First-principles data

formula; symmetry; case; functional; remark; result
zinc tin arsenide (Zn2SnAs3); Cc; neutral vacant Zn site (site 1 of 2), calculated in a cell of 36 atoms; r2SCAN; -; "average displacement of first-nearest-neighbor atoms away from the defect site -0.593 Å; largest displacement of a host atom 2.195 Å"
FrAsSe3(100) surface; P2_1; 4.9 Å thick film; r2SCAN; -; surface energy 0.30 J/m2
magnesium mercury zinc sulfide (Mg2HgZn5S8); P3m1; Sb incorporated on the S sublattice (site 3 of 8), 1 out of 24; PBEsol+D3; doubtful: the moment doesn't fit the electron count, so bands are partly filled on this k-mesh; "total spin magnetic moment of the cell 0.715 Bohr magnetons; largest atomic spin magnetic moment 0.312 Bohr magnetons"
Ti2WAl intermetallic; P4/mmm; neutral antisite W on the Ti sublattice, calculated in a cell of 32 atoms; PBEsol; -; density of electronic states g(E) within roughly 0.4 eV on either side of the Fermi level 0.640 states/eV per atom